r²SCAN run on PbFCl-type LaSeF in P4/nmm finished: bulk/shear modulus ratio = 2.13, vl = 4.75 km/s, shear wave velocity = 2.55 km/s, mean acoustic wave velocity = 2.85 km/s, Debye temperature = 309 K, minimum phonon thermal conductivity = 0.73 W/m-K
r²SCAN run on Ni2Co3Cr in C2/m finished: Cr atomic magnetic moment μ(Cr) = -2.73 μB
r2SCAN+rVV10 run on C12H10MnN2O6 in C2/c finished: volume = 9.1 A^3/atom
r2SCAN+rVV10 run on RbCuCdS2 in Cmme finished: Vzz at the Rb nucleus = 3.08 ×10²¹ V/m², quadrupole asymmetry parameter for rubidium = 0.58, magnitude of e²qQ/h at the Rb site = 9.94 MHz, highest zero-field quadrupole resonance frequency of the Rb nuclei = 5.24 MHz, Vzz at the Cu nucleus = -11.3 ×10²¹ V/m², quadrupole asymmetry parameter for copper = 0.32